r²SCAN run on GdScTl (space group P63/mmc) finished: maximum on-site magnetic moment = 7.22 μB, net magnetization = 1.18 T, Fermi-level spin polarization magnitude = 89 %, magnetic energy difference ΔE = E_other − EFM (lowest-energy other order) = 6 meV per magnetic atom